| formula | symmetry | functional | remark | result |
|---|---|---|---|---|
| Cu2InBSe4 | I-4 | r2SCAN + SOC | The undoped crystal's own electrons and holes change the coefficient by 10 μV/K or more up to 10¹⁸ per cm³ at 900 K, and the second set's often at heavier doping and lower temperature too. Those values hang on the gap, and on giving electrons and holes the same relaxation time. r2SCAN usually makes a gap too narrow. HSE06 gives these bands a gap of 1.63 eV | intrinsic Seebeck coefficient at 600 K with DOS scattering -716 uV/K; intrinsic Seebeck coefficient at 900 K with DOS scattering -449 uV/K |
| CaAuSb | P63/mmc | r2SCAN + SOC | The undoped crystal's own electrons and holes change the coefficient by 10 μV/K or more up to 10²⁰ per cm³ at 300 K, up to 10²⁰ at 600 K and up to 10²⁰ at 900 K, and the second set's often at heavier doping and lower temperature too. Those values, of which some even have their sign reversed, hang on the overlap, and on giving electrons and holes the same relaxation time. r2SCAN can close a real gap | intrinsic Seebeck coefficient at 300 K with DOS scattering 20 uV/K; intrinsic Seebeck coefficient at 600 K with DOS scattering 32 uV/K; intrinsic Seebeck coefficient at 900 K with DOS scattering 32 uV/K |